First-principles data

| Compound | Space group | Functional | Work function Φ [eV] |
|---|---|---|---|
| (001)-oriented SrScC3 surface | C2/m | r2SCAN+rVV10 | 3.20 |